Crystal, Space group, Method, Calculated VBM–CBM gap [eV]
PdCu2Be3, "P-3m1, No. 164", r²SCAN+rVV10, 0.00
SrCaS2, "R-3m, No. 166", HSE06, 3.38
Rb8Zn8Mo12O47(O2), "P1, No. 1", HSE06, 4.79
Ga9Al7O24, R3, HSE06, 5.83
Ta3Re, Immm, r2SCAN, 0.00
Rb2BaO2, P-3m1, HSE06, 1.80
NbMoGe2Sb2, "Pmma, No. 51", r2SCAN, 0.00
Mg13Cd7Zn14GeSe35, "P1, No. 1", HSEsol, 1.49
WPN, Pnma, HSE06, 0.69
Pb2TiO6, "Pbcn, No. 60", HSE06, 2.15
Ag16Hg7PdGe8S32, "P1, No. 1", r²SCANh, 1.59
ZrTe, "I4_1md, No. 109", r²SCAN+rVV10, 0.00